First-principles data

* cubic ordered Sn0.5Ge0.5 [F-43m, cubic]: PET-MAD-S 1.6 (machine-learned potential) (remark: without LO-TO splitting) top zone-centre optical mode 227 1/cm